Calculated properties

Within RPBE, interphase-boundary diffusion of Si along coincidence-matched Mo(110)/Ta-terminated WC-prototype TaN(0001) (matched at 15:14 surface cells, rotated by 0.4°, TaN strained by 1.4% and -0.7%) (remark: the same calculation in r2SCAN missed its lab check; an idealized interface; may depend on the cell's width) is found to have an energy barrier for Si interstitial or interstitialcy migration along [-111] of 2.67 eV.